indium vacancy (V_In) close to the interface between amorphous HfO2 and amorphous In2O3 (d_int = 3.0 Å (in a-In2O3, from interface #1)) was studied in HSE06 (remark: one site in one model; shallow levels aren't counted; includes a wider rearrangement of the stack), where its equilibrium charge state for EF = E_VBM of a-In2O3 equals 3 e and its charge state of lowest formation energy at the conduction band minimum of amorphous In2O3 equals -1 e.